First-principles data

According to DFT-r2SCAN, La2Pt3AlSi4 (P-4m2) has an unsigned quadrupole coupling constant (QCC) of Al of 8.23 MHz and a highest-frequency Al NQR line of 2.47 MHz.
According to DFT-r2SCAN, CaAu₇In₂Si₂ (No. 12) has a N_3d(EF) of Ca in states/(eV·Ca atom) of 0.38, a N_5d(EF) of Au in states/(eV·Au atom) of 0.073, a N_5s(EF) of In in states/(eV·In atom) of 0.12, a N_5p(EF) of In in states/(eV·In atom) of 0.56 and a N_3p(EF) of Si in states/(eV·Si atom) of 0.24.
According to r²SCAN+rVV10, LiAg2IBr6 (P1) has a lithium electric field gradient (Vzz) of -0.137 ×10²¹ V/m², a quadrupole asymmetry parameter for lithium of 0.33, an unsigned quadrupole coupling constant (QCC) of Li of 0.133 MHz, a highest-frequency Li NQR line of 0.067 MHz, an iodine electric field gradient (Vzz) of -147 ×10²¹ V/m² and a quadrupole asymmetry parameter for iodine of 0.12.
According to r²SCAN+rVV10 shifted to the HSE06 gap, HgTl2Te (R-3m) has a refractive index n (λ → ∞) of 4.51, an electronic dielectric constant of 20.3, an index of refraction at 589 nm of 5.63, a birefringence in the long-wavelength limit of 0.804, a Δn(589 nm) of 1.017 and an absorption threshold for vertical transitions at α = 1 μm⁻¹ of 1.28 eV.
At the DFT-r2SCAN level, Ag₂Au₉Ga (No. 123) shows a calculated E_gap of 0.00 eV.
According to r²SCAN+U, Ag₂Pb₂NpO₆ (No. 12) has a hull distance of 79 meV/atom and a calculated density of 7.21 g/cm³.
At the r²SCAN+U level, Cr₂Te₄O₁₁ (No. 14) shows a 3d orbital population per Cr atom (occupied states) of 4.0, a centroid of the occupied Cr 3d PDOS (E_VBM = 0) of -2.09 eV, a 5s orbital population per Te atom (occupied states) of 1.4, a centroid of the occupied Te 5s PDOS (E_VBM = 0) of -8.53 eV, a 5p orbital population per Te atom (occupied states) of 1.9 and a centroid of the occupied Te 5p PDOS (E_VBM = 0) of -4.74 eV.
At the r²SCAN+rVV10 level, Sr₃AsBrCl₂ (No. 123) shows a density-of-states mass of conduction electrons of 0.57 m0, an effective conduction band density of states (300 K) of 1.1e+19 per cm³, an energy separation between the two lowest conduction bands of 0.04 eV, a valence-band hole effective mass of 0.50 m0, a hole DOS effective mass of 0.66 m0 and a hole effective density of states (Nv) at 300 K of 1.3e+19 per cm³.